DFT results

According to r2SCAN+rVV10 shifted to the HSE06 gap, tetragonal Sr$_{3}$EuCl$_{8}$ [I4/mmm] has an onset of direct absorption at 1 per μm of 4.08 eV, a calculated onset above band gap of 0.19 eV, an onset of direct absorption at 10 per μm of 8.77 eV, a direct absorption at 589 nm of 0.00 per μm and an efficiency of an ideal solar cell 0.5 μm thick by direct absorption of 0.0 %. According to r2SCAN shifted to the HSE06 gap, trigonal SrZr(PO$_{4}$)$_{2}$ [P-3m1] has an onset of direct absorption at 1 per μm of 5.54 eV, a calculated onset above band gap of 0.12 eV, an onset of direct absorption at 10 per μm of 6.05 eV, a direct absorption at 589 nm of 0.00 per μm and an efficiency of an ideal solar cell 0.5 μm thick by direct absorption of 0.0 %. According to r2SCAN+U shifted to the HSE06 gap, monoclinic NaCo3(HPO4)2(PO4) [C2/c, monoclinic] has an onset of direct absorption at 1 per μm of 4.94 eV, a calculated onset above band gap of 0.44 eV, an onset of direct absorption at 10 per μm of 6.73 eV, a direct absorption at 589 nm of 0.00 per μm and an efficiency of an ideal solar cell 0.5 μm thick by direct absorption of 0.0 %. According to r2SCAN+U shifted to the HSE06 gap, rhombohedral Na$_{3}$U$_{4}$O$_{12}$ [R-3] has an onset of direct absorption at 1 per μm of 4.48 eV, a calculated onset above band gap of 1.57 eV, an onset of direct absorption at 10 per μm of 4.70 eV, a direct absorption at 589 nm of 0.00 per μm and an efficiency of an ideal solar cell 0.5 μm thick by direct absorption of 0.9 %. According to r2SCAN+U shifted to the HSE06 gap, monoclinic BaZnVF$_{7}$ [P2$_{1}$/c] has an onset of direct absorption at 1 per μm of 5.59 eV, a calculated onset above band gap of 1.98 eV, an onset of direct absorption at 10 per μm of 7.68 eV, a direct absorption at 589 nm of 0.00 per μm and an efficiency of an ideal solar cell 0.5 μm thick by direct absorption of 0.2 %. At the r2SCAN+U shifted to the HSE06 gap level, tetragonal LiFe(HPO$_{3}$)$_{2}$ [I-42d] shows an onset of direct absorption at 1 per μm of 4.14 eV, a calculated onset above band gap of 0.01 eV, an onset of direct absorption at 10 per μm of 4.21 eV, a direct absorption at 589 nm of 0.00 per μm and an efficiency of an ideal solar cell 0.5 μm thick by direct absorption of 0.0 %. At the r2SCAN shifted to the HSE06 gap level, BaLaTcN4 [P21/m] shows an onset of direct absorption at 1 per μm of 2.99 eV, a calculated onset above band gap of 0.15 eV, an onset of direct absorption at 10 per μm of 3.41 eV, a direct absorption at 589 nm of 0.00 per μm and an efficiency of an ideal solar cell 0.5 μm thick by direct absorption of 4.7 %. According to r2SCAN+U shifted to the HSE06 gap, rhombohedral NaAgMn$_{2}$Cl$_{6}$ [R3] has an onset of direct absorption at 1 per μm of 5.19 eV, a calculated onset above band gap of 0.43 eV, an onset of direct absorption at 10 per μm of 5.49 eV, a direct absorption at 589 nm of 0.00 per μm and an efficiency of an ideal solar cell 0.5 μm thick by direct absorption of 0.0 %. According to r2SCAN+rVV10 shifted to the HSE06 gap, CH8CuN2O5P2 [C2/c] has an onset of direct absorption at 1 per μm of 4.20 eV, a calculated onset above band gap of 0.16 eV, an onset of direct absorption at 10 per μm of 6.13 eV, a direct absorption at 589 nm of 0.00 per μm and an efficiency of an ideal solar cell 0.5 μm thick by direct absorption of 0.0 %. According to r2SCAN+U+rVV10 shifted to the HSE06 gap, Cr2O2BrF [Pmm2] has an onset of direct absorption at 1 per μm of 3.35 eV, a calculated onset above band gap of 0.10 eV, an onset of direct absorption at 10 per μm of 4.16 eV, a direct absorption at 589 nm of 0.00 per μm and an efficiency of an ideal solar cell 0.5 μm thick by direct absorption of 1.9 %. According to r2SCAN shifted to the HSE06 gap, trigonal CsAgSiF$_{6}$ [P312] has an onset of direct absorption at 1 per μm of 7.44 eV, a calculated onset above band gap of 1.99 eV, an onset of direct absorption at 10 per μm of 8.59 eV, a direct absorption at 589 nm of 0.00 per μm and an efficiency of an ideal solar cell 0.5 μm thick by direct absorption of 0.0 %. According to r2SCAN+rVV10 shifted to the HSE06 gap, C12H8CuN2O4 [C2/c] has an onset of direct absorption at 1 per μm of 4.03 eV, a calculated onset above band gap of 0.00 eV, an onset of direct absorption at 10 per μm of 4.96 eV, a direct absorption at 589 nm of 0.00 per μm and an efficiency of an ideal solar cell 0.5 μm thick by direct absorption of 0.0 %.